Formula; Symmetry; Method; Result; measured
Nb3Te4; P63/m; r²SCAN+rVV10; magnetic moment per atom 0.00 μB/atom; -
Cu2CdGeS4 (copper cadmium germanium sulfide); Pc; r²SCAN+rVV10; "crystal density 4.67 g cm⁻³; decomposition energy (negative if stable) 10 meV/atom; E_coh 3.75 eV/atom"; Cu2CdGeS4 (orthorhombic, Pmn21): density 4.6067 g/cm³ (X-ray density)
GaSbH2Cl2; Imm2; r²SCAN+D4; magnetic moment per atom 0.00 μB/atom; -
BaSrPt2; Pmma; PBEsol; mean atomic volume 28.0 Å³ per atom; -
Rb3CrN3; C2/m; r2SCAN; "crystal density 4.05 g cm⁻³; decomposition energy (negative if stable) -5 meV/atom; E_coh 3.24 eV/atom"; -
Cs2AgBiCl6 double perovskite; Fm-3m; r²SCAN+rVV10; "crystal density 4.29 g cm⁻³; decomposition energy (negative if stable) -18 meV/atom; E_coh 3.16 eV/atom"; -
MgZnSi2O6; Pbca; r²SCAN, averaged at 300 K; direction-averaged hole mass 8.25 mₑ; -
Na3BN2; P42/mnm; r2SCAN; "crystal density 2.17 g cm⁻³; decomposition energy (negative if stable) 26 meV/atom; E_coh 3.79 eV/atom"; Na3BN2 (monoclinic, P21/c): density 2.15 g/cm³ (X-ray density from lattice parameters)